First-principles data

formula, space group, case, method, remark, result
fluorinated (-111) facet of m-ZrO2 carrying 18.0 F per square nanometre, -, "reaction Zr* + 4 F* + 2 SiBr4(g) → Zr vacancy + ZrF2Br2(g) + 2 SiFBr3(g) at a top Zr atom (originally bonded to already come out onto the surface, 6.4 Å from its site, and has 6 F), restructured surface, 1.33 nm² supercell", RPBE//r²SCAN+rVV10, "r2SCAN+rVV10 missed its lab check on which materials etch; the surface has many rebuilt forms, and lower ones may exist; the surface is metastable, as it has a lower form", total reaction energy per atom removed 0.45 eV
α-aluminum(III) oxide, -, "complex formed by C on the O site and C on the Al site, charge -1, C1 symmetry, local vibrational mode: the highest of 3, shared by the defect's C and C", r2SCAN, "its lab check passed, but had no case like this", harmonic frequency ω 1581 cm⁻¹; harmonic frequency with both ¹²C atoms of the defect replaced by ¹³C 1519 cm⁻¹
Ga2O3 (amorphous), -, "H atom (neighbours Ga at 1.58 Å (which has 3 O); nearest O at 2.79 and 2.94 Å) at an O vacancy holding one H (charge 0; as H on metal; the missing O was bonded to 3 Ga; nearest metals Ga at 1.9 Å, Ga at 2.0 Å, Ga at 2.4 Å, Ga at 3.4 Å and Ga at 3.6 Å)", LAK on r²SCAN geometries, a learned potential made the glass; it may ionize in a larger cell; this form is never the stable one in HSE06, s-channel spin population in the atom's projector augmented-wave sphere -0.015 electrons
elemental ruthenium, #194, "freestanding 1.76-nm-thick (11-20)-oriented thin film, at 300 K, for charge transport in the [0001] direction in a slab of 13 atomic planes", RPBE on rescaled r²SCAN geometries, not checked against measurements; functionals differ widely on its moments, G_ball/W (ΔEF = -0.2 eV) 27.2 G₀/nm; G_ball/W (ΔEF = -0.1 eV) 24.8 G₀/nm; G_ball/W (ΔEF = +0.1 eV) 24.8 G₀/nm; G_ball/W (ΔEF = +0.2 eV) 27.1 G₀/nm
isolated neutral Y–Tl atom pair, -, "lowest-energy electronic solution found, vs. two non-interacting atoms", scalar-relativistic Hartree-Fock, "not checked against measurements; lacks spin-orbit coupling, which matters here", interaction potential at an internuclear distance of 1.1 Å 183.7 eV; interaction potential at an internuclear distance of 1.2 Å 123.0 eV; interaction potential at an internuclear distance of 1.3 Å 83.96 eV; interaction potential at an internuclear distance of 1.4 Å 58.21 eV; interaction potential at an internuclear distance of 1.5 Å 40.85 eV; interaction potential at an internuclear distance of 1.6 Å 28.94 eV
dissociation of adsorbed SiHI2 into SiI2* and H* on Si-terminated NbSi2(10-12), -, -, harmonic transition-state theory on r²SCAN+rVV10//rev-vdW-DF2, the same calculation in rev-vdW-DF2 missed its lab check on barriers, decadic logarithm of the forward rate coefficient in s⁻¹ at 200 °C 11.3; decadic logarithm of the forward rate coefficient in s⁻¹ at 300 °C 11.6; decadic logarithm of the forward rate coefficient in s⁻¹ at 400 °C 11.8
isolated neutral Mg–Ag atom pair, -, in the lowest electronic state located, scalar-relativistic r²SCAN, -, splitting between the two lowest-energy electron configurations found (R = 0.3 Å) 0.77 eV; splitting between the two lowest-energy electron configurations found (R = 0.35 Å) 0.65 eV; splitting between the two lowest-energy electron configurations found (R = 0.5 Å) 0.70 eV; splitting between the two lowest-energy electron configurations found (R = 0.7 Å) 0.01 eV; splitting between the two lowest-energy electron configurations found (R = 0.8 Å) 0.80 eV; splitting between the two lowest-energy electron configurations found (R = 0.9 Å) 0.96 eV
reaction TiCpCl* → TiCl* + (Cp)* on Si-terminated TiSi(210) (axes b < c < a), -, -, rev-vdW-DF2, this method puts whole depositions too far uphill, reaction energy at infinite separation of the adsorbed species 1.43 eV
bare m-HfO2(-111) surface, -, "ligand transfer O* + BF3 → O-BF2* + F*, which hands F to a top Hf atom (originally bonded to 6 O), 1.31 nm² supercell", ωB97M-V//r²SCAN+rVV10, not checked against measurements; the ligand ends on another atom, "ΔE_rxn (separated reactants → product, most favourable site found) -2.42 eV"
zircon-type hafnium(IV) silicate, -, "As in an interstitial position, minimum-energy geometry along the jump path", PBEsol, a rival form or path lies close; not checked against measurements, "lowest principal value of the defect elastic dipole, q = -1, Fermi energy at the valence-band maximum (expansion positive) 8.8 eV; middle eigenvalue of the elastic dipole tensor, charge state -1, EF at the valence band maximum (positive for lattice expansion) 23.3 eV; elastic dipole tensor, max. principal value (q = -1, EF at VBM, > 0 for expansion) 38.7 eV"
gas-phase reaction TaF4(NEt2) → TaF4(NHEt) + C2H4, -, -, ωB97M(2)//PBE0-D3(BJ), not checked against measurements, "ΔH‡ (298 K), one step 288.6 kJ/mol"
LaCu4P3, #129, r2SCAN-optimized geometry, LAK + Boltzmann transport with a constant relaxation time, the same calculation in r2SCAN missed its lab check on Hall coefficients for a constant mean free path; a component's sign depends on the scattering that is assumed, "295 K ordinary Hall coeff. (low field, B along a, − for electrons, + for holes) 9.38 ×10⁻¹⁰ m³/C; ordinary weak-field Hall coefficient at 295 K with the field along the c axis (negative for electron-like carriers) -3.65 ×10⁻¹⁰ m³/C; 295 K ordinary Hall coeff. (low field, avg. over directions, − for electrons, + for holes) 5.04 ×10⁻¹⁰ m³/C"
"Si(100)-(2×1), with one Cl on each dimer atom", -, "N atom (in N2, which has no bond to the surface; bonded to N; one of 2 alike) of reacted N2O (split into N2 (with no bond to the surface) and O (on Si)), coverage 0.85 per nm²", PBEsol ΔSCF on r²SCAN+rVV10 geometries, "not checked against measurements; other products may be lower; less sure, as electrons probably drifted into a level that the hole pulls down; a charge-transfer final state, so the main line may lie higher", ΔEB(N 1s) relative to N-bound N in N2O gas -1.70 eV
"atomic Cl adsorbed on TiN(111), with a full layer of NH in the places of the next N", -, areal density of adsorbates: 1.08 nm⁻², r²SCAN+rVV10, an idealized termination, "net Bader charge of the adsorbate -0.75 e; adsorbate-induced work-function shift, Δφ 2.35 eV; absolute value of the Hirshfeld magnetic moment on the adsorbate 0.00 Bohr magnetons"
isolated neutral Y–W atom pair, -, "spin treatment: unrestricted, state: lowest found", scalar-relativistic LDA, unlike r2SCAN's, 2M_S at R = 1.8 Å 3
clean Cu(111) vs. amorphous HfO2 with 6.7 OH/nm², -, "initial uptake of HfI4 after the inhibitor 3-hexyne (100 Pa; a layer with a one-molecule gap in each cell wherever it stays), precursor pressure at the surface 10 Pa", transition-state theory on rev-vdW-DF2//r²SCAN+rVV10 (no better than guessing on published processes), "this method missed its lab check on sticking probabilities; first steps on ideal surfaces, not a film's selectivity; one patch of a glass that a learned potential made; this approach missed its lab check on selectivity; uptake on Cu(111) may be too high; uptake on HfO2 may be too high", base-10 logarithm of the uptake rate on Cu(111) relative to HfO2 at 150 °C 0.0; base-10 logarithm of the uptake rate on Cu(111) relative to HfO2 at 250 °C 0.0; base-10 logarithm of the uptake rate on Cu(111) relative to HfO2 at 350 °C -0.9
gas-phase DEA channel In(CF3)3 + e⁻ → In(CF3)2⁻ + CF3, -, -, ωB97M-V//ωB97X-D3(BJ), not checked against measurements, thermochemical threshold at 0 K -0.42 eV
sinoite (disilicon dinitride oxide), -, Au on the Si site, DD-RSH-CAM, "spin-orbit coupling matters here, and is left out; less sure for a partly filled d or f shell; the carriers may be the host's own; a charge may not be stable; the host's gap may be too wide", (+1/+3) transition level above the valence band 0.74 eV; (+1/+3) transition level below the conduction band 7.36 eV
one Y atom on free-standing monolayer h-BN with a single N vacancy, -, -, r²SCAN+rVV10, this method missed its lab check, "E_bind at the most favourable binding site, free-atom reference, positive when bound 2.41 eV; energy of the Y atom at its global minimum site, bulk Y as reference 1.92 eV; energy relative to an adatom on the pristine sheet at its deepest site -1.80 eV"
first intermediate in the aqueous cleavage of the Si-O bond of SiH3-OSiH3 (a cluster model of hydrogen silsesquioxane) by acid hydrolysis with H3O⁺, -, "3 further explicit waters, etchant at 1 mol/L, associative path; at this point: adduct", B3LYP-D4/C-PCM, -, Si-O bond distance (bond to the leaving group) 1.732 Å
gas-phase ion-pair formation e⁻ + Mg(NMe2)(OH) → Mg(NMe2)⁺ + OH⁻ + e⁻, -, -, PBE0-D3(BJ)//ωB97X-D3(BJ), not checked against measurements; a ground state's spin is unsure, thermochemical threshold at 0 K 9.60 eV
GaN (P63mc) at a doping level of 2.7×10²¹ cm⁻³ (6.25% substitution of N by Ge), -, "neutral dopants on a regular lattice, r2SCAN cell of the dopant-free crystal, SOC off", TASK on r²SCAN geometries, not checked against measurements; the valence band edge is ill-defined, calculated mean energy of the second-lowest majority-spin Ge p level in the gap (above the valence band edge) 1.47 eV; calculated bottom of the second-lowest majority-spin Ge p level in the gap (above the valence band edge) 1.13 eV; calculated top of the second-lowest majority-spin Ge p level in the gap (above the valence band edge) 2.01 eV; filling of the second-lowest majority-spin Ge p level in the gap 80 %; share on Ge of the second-lowest majority-spin Ge p level in the gap 34 %
"model native oxide of Mo: a-MoO3, 4.1 OH nm⁻²", -, "reaction C3H9OSi* + H2 → C3H10OSi + H* at a full inhibitor layer of (dimethylamino)trimethylsilane (bound by SiMe3(NMe2) + H* → SiC3H9* + C2H7N; 2.7 per nm²), 1.46 nm² surface unit cell, gas-phase pressure of 10 Pa", transition-state theory on ωB97M-V//r²SCAN+rVV10, r2SCAN+rVV10 missed its lab check on layers' densities and losses; one patch of a glass that a learned potential made, "Arrhenius desorption energy E_des of the gaseous product, T = 250 °C 0.58 eV; log10[k_des(product) (s⁻¹)] at 250 °C 12.0"
isolated neutral Kr–W atom pair, -, "screened-to-unscreened ratio of the internuclear potential, for the lowest state found", scalar-relativistic r²SCAN, not checked against measurements, screening function at an interatomic distance of 0.35 Å 0.0828; screening function at an interatomic distance of 0.4 Å 0.0648; screening function at an interatomic distance of 0.45 Å 0.0514; screening function at an interatomic distance of 0.5 Å 0.0409; screening function at an interatomic distance of 0.6 Å 0.0257; screening function at an interatomic distance of 0.7 Å 0.0169